Calculated properties

the gas-phase reaction [In(OH)]2 → 2 In(OH) by a collision-limit estimate on CCSD(T)//PBE0-D3(BJ) (remark: not checked against measurements) → upper bound on log10(k∞/s⁻¹) at 200 °C 1.2, upper bound on log10(k∞/s⁻¹) at 300 °C 4.0, upper bound on log10(k∞/s⁻¹) at 400 °C 6.0
gas-phase reaction Si(SiH3)F3 → Si(SiH3)F2 + F by a collision-limit estimate on r2SCAN-D4//PBE0-D3(BJ) (remark: not checked against measurements) → upper bound on log10(k∞/s⁻¹) at 200 °C -53.4, upper bound on log10(k∞/s⁻¹) at 300 °C -40.9, upper bound on log10(k∞/s⁻¹) at 400 °C -32.2
gas-phase reaction SiCl3(hfac) → SiCl3 + hfac, hfac: hexafluoroacetylacetonato by a collision-limit estimate on ωB97M-V//PBE0-D3(BJ) (remark: not checked against measurements) → upper bound on log10(k∞/s⁻¹) at 200 °C -25.3, upper bound on log10(k∞/s⁻¹) at 300 °C -17.2, upper bound on log10(k∞/s⁻¹) at 400 °C -11.5
the gas-phase reaction AlMe3(PH3) → AlMe3 + PH3 by a collision-limit estimate on r2SCAN-D4//PBE0-D3(BJ) (remark: not checked against measurements; at the collision or kT/h limit) → upper bound on log10(k∞/s⁻¹) at 300 °C 13.1
gas-phase reaction AlH3(NCMe) → AlH3 + MeCN, NCMe: acetonitrile by a collision-limit estimate on r2SCAN-D4//PBE0-D3(BJ) (remark: not checked against measurements) → upper bound on log10(k∞/s⁻¹) at 200 °C 6.1, upper bound on log10(k∞/s⁻¹) at 300 °C 7.9, upper bound on log10(k∞/s⁻¹) at 400 °C 9.2
gas-phase reaction GeI4 → GeI3 + I by a collision-limit estimate on ωB97M-V//PBE0-D3(BJ) (remark: not checked against measurements) → upper bound on log10(k∞/s⁻¹) at 200 °C -5.0, upper bound on log10(k∞/s⁻¹) at 300 °C -1.0, upper bound on log10(k∞/s⁻¹) at 400 °C 1.8
gas-phase reaction Li(NEt2) → Li + NEt2 by a collision-limit estimate on CCSD(T)//PBE0-D3(BJ) (remark: not checked against measurements) → upper bound on log10(k∞/s⁻¹) at 200 °C -11.6, upper bound on log10(k∞/s⁻¹) at 300 °C -6.7, upper bound on log10(k∞/s⁻¹) at 400 °C -3.2
gas-phase reaction TiCl4(PMe3) → TiCl4 + PMe3 by a collision-limit estimate on ωB97M-V//PBE0-D3(BJ) (remark: not checked against measurements) → upper bound on log10(k∞/s⁻¹) at 200 °C 9.7, upper bound on log10(k∞/s⁻¹) at 300 °C 11.2, upper bound on log10(k∞/s⁻¹) at 400 °C 12.2
gas-phase reaction Hf(NMe2)3(acac) → Hf(NMe2)2(acac) + NMe2, acac: acetylacetonato by a collision-limit estimate on r2SCAN-D4//PBE0-D3(BJ) (remark: not checked against measurements) → upper bound on log10(k∞/s⁻¹) at 200 °C -10.5, upper bound on log10(k∞/s⁻¹) at 300 °C -5.1, upper bound on log10(k∞/s⁻¹) at 400 °C -1.4
gas-phase reaction AsMe2(NHMe) → AsMe2 + NHMe by a collision-limit estimate on CCSD(T)//PBE0-D3(BJ) (remark: not checked against measurements) → upper bound on log10(k∞/s⁻¹) at 200 °C -9.9, upper bound on log10(k∞/s⁻¹) at 300 °C -4.9, upper bound on log10(k∞/s⁻¹) at 400 °C -1.4
gas-phase reaction Rh(iPr-amd)(CO)2 → Rh(CO)2 + iPr-amd, iPr-amd: N,N'-diisopropylacetamidinato by a collision-limit estimate on ωB97M(2)//PBE0-D3(BJ) (remark: not checked against measurements; far from the other functionals) → upper bound on log10(k∞/s⁻¹) at 200 °C -25.4, upper bound on log10(k∞/s⁻¹) at 300 °C -17.3, upper bound on log10(k∞/s⁻¹) at 400 °C -11.5
gas-phase reaction Ti(nPr)4 → Ti(nPr)3 + nPr by a collision-limit estimate on ωB97M(2)//PBE0-D3(BJ) (remark: not checked against measurements) → upper bound on log10(k∞/s⁻¹) at 200 °C -8.3, upper bound on log10(k∞/s⁻¹) at 300 °C -3.4, upper bound on log10(k∞/s⁻¹) at 400 °C 0.1
gas-phase reaction AlCl2(dmae) → AlCl2 + dmae, dmae: 2-dimethylaminoethoxo by a collision-limit estimate on r2SCAN-D4//PBE0-D3(BJ) (remark: not checked against measurements) → upper bound on log10(k∞/s⁻¹) at 200 °C -39.4, upper bound on log10(k∞/s⁻¹) at 300 °C -28.9, upper bound on log10(k∞/s⁻¹) at 400 °C -21.5
gas-phase reaction ZnMe(OH) → Zn(OH) + Me by a collision-limit estimate on CCSD(T)//PBE0-D3(BJ) (remark: not checked against measurements) → upper bound on log10(k∞/s⁻¹) at 200 °C -18.9, upper bound on log10(k∞/s⁻¹) at 300 °C -12.6, upper bound on log10(k∞/s⁻¹) at 400 °C -8.1
the gas-phase reaction [AlMe2F]2 → 2 AlMe2F by a collision-limit estimate on r2SCAN-D4//PBE0-D3(BJ) (remark: not checked against measurements) → upper bound on log10(k∞/s⁻¹) at 200 °C -0.2, upper bound on log10(k∞/s⁻¹) at 300 °C 3.4, upper bound on log10(k∞/s⁻¹) at 400 °C 5.9
gas-phase reaction WO2(OH)2 → WO2(OH) + OH by a collision-limit estimate on CCSD(T)//PBE0-D3(BJ) (remark: not checked against measurements) → upper bound on log10(k∞/s⁻¹) at 200 °C -35.2, upper bound on log10(k∞/s⁻¹) at 300 °C -25.9, upper bound on log10(k∞/s⁻¹) at 400 °C -19.3
gas-phase reaction PCl2(OiPr) → PCl2 + OiPr by a collision-limit estimate on ωB97M-V//PBE0-D3(BJ) (remark: not checked against measurements) → upper bound on log10(k∞/s⁻¹) at 200 °C -21.6, upper bound on log10(k∞/s⁻¹) at 300 °C -14.3, upper bound on log10(k∞/s⁻¹) at 400 °C -9.2
the gas-phase reaction RuCp(allyl)(CO) → Ru(allyl)(CO) + Cp by a collision-limit estimate on ωB97M-V//PBE0-D3(BJ) (remark: not checked against measurements; unsure, as CCSD(T) disagrees) → upper bound on log10(k∞/s⁻¹) at 200 °C -25.4, upper bound on log10(k∞/s⁻¹) at 300 °C -17.3, upper bound on log10(k∞/s⁻¹) at 400 °C -11.5
the gas-phase reaction [AlMe2Br]2 → 2 AlMe2Br by a collision-limit estimate on CCSD(T)//PBE0-D3(BJ) (remark: not checked against measurements) → upper bound on log10(k∞/s⁻¹) at 200 °C 5.9, upper bound on log10(k∞/s⁻¹) at 300 °C 8.2, upper bound on log10(k∞/s⁻¹) at 400 °C 9.7
gas-phase reaction Ti(NMe2)3(OH) → Ti(NMe2)2(OH) + NMe2 by a collision-limit estimate on CCSD(T)//PBE0-D3(BJ) (remark: not checked against measurements) → upper bound on log10(k∞/s⁻¹) at 200 °C -17.4, upper bound on log10(k∞/s⁻¹) at 300 °C -10.9, upper bound on log10(k∞/s⁻¹) at 400 °C -6.3
gas-phase reaction SnHCl3 → SnCl3 + H by a collision-limit estimate on ωB97M(2)//PBE0-D3(BJ) (remark: not checked against measurements) → upper bound on log10(k∞/s⁻¹) at 200 °C -15.9, upper bound on log10(k∞/s⁻¹) at 300 °C -10.2, upper bound on log10(k∞/s⁻¹) at 400 °C -6.2
gas-phase reaction TaCl2(OH)3 → TaCl(OH)3 + Cl by a collision-limit estimate on CCSD(T)//PBE0-D3(BJ) (remark: not checked against measurements) → upper bound on log10(k∞/s⁻¹) at 200 °C -28.2, upper bound on log10(k∞/s⁻¹) at 300 °C -20.2, upper bound on log10(k∞/s⁻¹) at 400 °C -14.6
gas-phase reaction GaH2(hmds) → GaH2 + hmds, hmds: bis(trimethylsilyl)amido by a collision-limit estimate on ωB97M(2)//PBE0-D3(BJ) (remark: not checked against measurements) → upper bound on log10(k∞/s⁻¹) at 200 °C -26.4, upper bound on log10(k∞/s⁻¹) at 300 °C -18.5, upper bound on log10(k∞/s⁻¹) at 400 °C -13.0
gas-phase reaction ZnMeBr → ZnMe + Br by a collision-limit estimate on CCSD(T)//PBE0-D3(BJ) (remark: not checked against measurements) → upper bound on log10(k∞/s⁻¹) at 200 °C -28.6, upper bound on log10(k∞/s⁻¹) at 300 °C -20.8, upper bound on log10(k∞/s⁻¹) at 400 °C -15.2